Computed values

* gas-phase ligand-exchange TS for SiH(CH₂CH₃)(CH₃)₂ + Zn(C₂H₅)₂ → SiH(CH₂CH₃)₂(CH₃) + Zn(C₂H₅)(CH₃), singlet pathway: ωB97X-D3(BJ) distance between the Zn and C atoms of the bond being made 2.23 Å, Zn–C Mayer bond order (forming bond) 0.43